First-principles data

Ru(0001) (bare) against a-Si₃N₄ terminated by NH₂ at 4.3 per nm² and NH at 4.3 per nm², initial uptake of bis(ethylcyclopentadienyl)ruthenium after the inhibitor butanal (100 Pa; a full layer wherever it stays), precursor gas at 10 Pa
functional: transition-state theory on rev-vdW-DF2//r²SCAN+rVV10 (no better than guessing on published processes)
remark: this method missed its lab check on sticking probabilities; first steps on ideal surfaces, not a film's selectivity; one patch of a glass that a learned potential made; the slab has a lower form; this approach missed its lab check on selectivity; uptake on Ru(0001) is rough; uptake on Si3N4 is rough
log10 of the uptake rate on Ru(0001) over that on Si3N4 (150 °C): 10.1
log10 of the uptake rate on Ru(0001) over that on Si3N4 (250 °C): 8.1
log10 of the uptake rate on Ru(0001) over that on Si3N4 (350 °C): 6.8